Computed values

Cs6BaCl8 in Fm-3m by r2SCAN -> bulk modulus K 12 GPa
LiCa4B3N6 in Im-3m, #229, (100) face by r2SCAN -> E_vac − E_VBM 2.36 eV
nickel tetrafluoride in C2/m, #12 by r2SCAN+U+rVV10 -> average volume per atom 10.8 Å³/atom
CrMoO3 in P2/c by r2SCAN+U -> average volume per atom 10.8 Å³/atom
InAl2TiO6 in Pbcn, #60 by r2SCAN+U -> calculated electronic band gap 1.47 eV
Mo19O49 in P1 by r2SCAN+U -> average volume per atom 18.4 Å³/atom
FeAuSi2 in C2221, #20 by r2SCAN -> largest site-resolved magnetic moment 1.82 μB, Js 0.00 T, unsigned degree of spin polarisation at EF 0.00 %, energy gain of the FM state over the most stable alternative spin configuration -47 meV per magnetic atom
NiZrSnO6 in P321 by r2SCAN+U+rVV10 -> E_form -2.12 eV per atom